DFT results

[PBEsol at r2SCAN's lattice] wurtzite GaN in P63mc, Mn on Ga's site next to S on N's site, charge +1, Cs symmetry: average distance between the defect S atom and 3 neighboring Ga atoms = 2.249 angstrom